compound; space group; case; functional; result
hexagonal Sr5O(PO4)3; P63/m, hexagonal; -; r²SCAN; electron mass (along c) 7.2 m_e
orthorhombic ScZrIn2; Pmmm, orthorhombic; -; r²SCAN; states at the Fermi level 0.51 per eV per atom
tetragonal YPdB4; I4/mmm, tetragonal; -; r²SCAN; mean interband ε2 from 800 to 2500 nm 31
orthorhombic NiWO(PO4)2; Pnma, orthorhombic; -; r2SCAN+U shifted to the HSE06 gap; "refractive index at long wavelengths 1.85; electronic permittivity 3.41; refractive index at 589 nm 1.90; birefringence at long wavelengths 0.120; birefringence at 589 nm 0.157; Abbe number 18"
HfCuIn; Cmcm; -; r²SCAN; "absorption of a small sphere in water (400 to 700 nm) 13 μm²/μm³; absorption of a small sphere in water (700 to 1350 nm) 5.1 μm²/μm³"
rhombohedral Y4TeS2; R-3m, rhombohedral; -; HSE06; calculated band gap 0.00 eV
monoclinic CuSO3; C2/m, monoclinic; -; HSE06; sizes of the largest moments within atomic spheres (Cu) 0.72 μB
monoclinic LaPdZn11; C2/m, monoclinic; -; r²SCAN; "field gradient Vzz (La) 6.70 ×10²¹ V/m²; field gradient's asymmetry (La) 0.93; quadrupole coupling size (La) 33.4 MHz; highest NQR line (La) 6.49 MHz; field gradient Vzz (Pd) -0.99 ×10²¹ V/m²; field gradient's asymmetry (Pd) 0.64"
tetragonal PdAl4Ge; I41/amd, tetragonal; -; r²SCAN; "quadrupole coupling size (Al) 10.3 MHz; highest NQR line (Al) 2.89 MHz; field gradient Vzz (Ge) 0.00 ×10²¹ V/m²"
hexagonal Ta3AsS3; P63/m, hexagonal; -; r²SCAN; "electrons per atom (filled shells, S 3p) 4.4; band centre from the Fermi level (filled shells, S 3p) -4.59 eV"
triclinic CsRh(HF2)F4; P-1, triclinic; -; HSE06; calculated least direct gap 2.60 eV
monoclinic CH3O3PSn; P21/c, monoclinic; -; r2SCAN+rVV10; calculated least direct gap with spin-orbit coupling 4.11 eV
Rh6CuAl5; Cmmm; -; r²SCAN; mean interband ε2 from 800 to 2500 nm 24
C8H18N2O9; P2/c; -; r2SCAN+rVV10; "field gradient Vzz (N) 2.62 ×10²¹ V/m²; field gradient's asymmetry (N) 0.27; quadrupole coupling size (N) 1.29 MHz; highest NQR line (N) 1.06 MHz"
tetragonal MgInGaSe4; I-4, tetragonal; -; r2SCAN+rVV10; "hole mass (in the ab plane) 0.90 m_e; hole mass (along c) 1.0 m_e"
rhombohedral NaCeBe2H8; R-3, rhombohedral; -; r²SCAN; "mean Bader basin volume (Na) 9.6 Å³; mean Bader basin volume (Ce) 19.1 Å³; mean Bader basin volume (Be) 2.1 Å³; mean Bader basin volume (H) 10.6 Å³"
orthorhombic MnCu6Sn; Amm2, orthorhombic; -; r²SCAN; volume 13.2 Å³ per atom
monoclinic CaAu3Ga3; P21/m, monoclinic; -; r²SCAN; volume 19.2 Å³ per atom
cubic Sr3Ni4In4; I-43m, cubic; -; r²SCAN; "shear modulus 29.7 GPa; Young's modulus 77.3 GPa; Poisson ratio 0.30; density 6.41 g/cm³; hydrostatic bulk modulus 65.5 GPa; universal anisotropy index 0.18"
tetragonal Ni5SiB; P4/mmm, tetragonal; -; r²SCAN; "interband ε2 (0.5 eV) 56; interband ε2 (0.75 eV) 47; interband ε2 (1 eV) 37; interband ε2 (1.25 eV) 42; interband ε2 (1.5 eV) 37; interband ε2 (2 eV) 24"
Ca8Pt2Ge; Cm; -; r²SCAN; "mean Bader charge (Ca) 1.18 e; mean Bader charge (Pt) -3.39 e; mean Bader charge (Ge) -2.67 e"
tetragonal Ba2Ni4Ga3Sn; P-4m2, tetragonal; Mössbauer hyperfine parameters of 119Sn; r²SCAN; "isomer shift against CaSnO3 or SnO2 (Sn) 1.88 mm/s; quadrupole splitting (Sn) 0.99 mm/s; field gradient Vzz (Sn) -12.0 ×10²¹ V/m²; field gradient's asymmetry (Sn) 0.00"
monoclinic Zr6Ga3C2N; C2/m, monoclinic; -; r²SCAN; "interband ε2 (3 eV) 13; interband ε2 (5 eV) 9.1"
tetragonal LaTiRh; P4/nmm, tetragonal; -; r²SCAN; mean interband ε2 from 800 to 2500 nm 26